{"compound": "Ir2BiAsS2", "space_group": "P21", "method": "evGW0@PBEsol", "calculated electronic band gap [eV]": 1.3}
{"compound": "ZnMoF6(11-20)", "space_group": "R-3, #148", "system": "film 7.8 angstroms in thickness", "method": "HSE06", "total magnetic moment per atom [μB/atom]": 0.2}